Simulation summary

formula, space group, method, remark, MnNi2In–ReNi2In mixing energy (Fm-3m endmembers as reference) [meV per atom]
cubic In4MnNi8Re3, Pm-3m, SevenNet-l3i5 (machine-learned potential), doubtful: the cell and its end members may not have kept one structure, 13.43